1. GaInAsSb (P3m1): PBE volume 30.0 Å³ per atom
2. (110)-oriented cubic AlSb surface, d_slab = 17.6 Å: LDA calculated smallest direct gap 1.217 eV [experiment: AlSb (F-43m): smallest direct gap = 2.22 eV (single crystal, 300 K, p-type, electroreflectance)]
3. Bi₄Sb₄S₆Te₅Se (Pm): PBE+D3(BJ) density 6.627 g/cm³, mean distance to the nearest neighbour 2.826 Å, lattice constant a 7.133 Å, lattice constant b 4.117 Å, lattice constant c 19.20 Å, β of the conventional cell 97.18 °
4. ordered W₀.₆Mo₀.₄ (C2/m): EAM (force field) volume 15.9 Å³ per atom